{"formula": "asymmetric 35.4° grain boundary (1 -4 1)/(-11 -4 5) (Σ27) in fcc Ir", "xc": "PBEsol + spin-orbit coupling + Landauer transport", "remark": "the same calculation in r2SCAN missed its lab check; a form of nearly equal energy has another resistance", "specific resistance [fΩ m²]": 0.649, "average probability that an electron coming from the (1 -4 1) grain is reflected [%]": 55.8, "average probability that an electron coming from the (-11 -4 5) grain is reflected [%]": 55.5, "G/A (Landauer) [×10¹⁵ S/m²]": 0.8576}